When an O_{i} center in trigonal ditantalum nitride (Ta2N) in P-31m, #162 (energetically preferred site, O with 6 Ta and 2 N neighbors) is calculated with DFT (r2SCAN), the ħω_min of the three O normal modes (frozen host) is 48 meV, the second-lowest of the three local vibrational mode energies of O (host atoms fixed) is 48 meV and the ħω_max of the three O modes (fixed host) is 62 meV.